Calculated properties

r2SCAN meta-GGA run on 1T-platinum diselenide, nanosheet, 2 layers finished: conduction band minimum below the vacuum level = 4.69 eV